Computed values

| Crystal | Space group | System | Method | Remark | Result |
|---|---|---|---|---|---|
| NbSnS<sub>4</sub> | - | 2D sheet, uniaxial ΔL/L<sub>0</sub> = -0.75% along the in-plane direction orthogonal to a shortest lattice vector | DFT-PBEsol | - | density of states within about 0.2 eV of the Fermi level 0.458 states/eV per atom; energy relative to the unstrained cell 0.496 meV/atom; uniaxial stress, positive in tension -0.535 N/m |
| TiCoGa<sub>5</sub> | P4/mmm, No. 123 | under 6 GPa pressure | DFT-PBE | - | density of states within about 0.2 eV of the Fermi level 0.389 states/eV per atom |
| FePt<sub>2</sub>Ni | P4/mmm, No. 123 | - | DFT-r2SCAN | - | density of states within about 0.2 eV of the Fermi level 0.563 states/eV per atom; mean Fermi velocity 4.503 10⁵ m/s; spin polarisation near the Fermi level -55.43 %; largest spin moment on one atom 3.480 μB |
| MgLaTl | P-62m, No. 189 | - | DFT-r2SCAN | doubtful | density of states within about 0.2 eV of the Fermi level 0.162 states/eV per atom |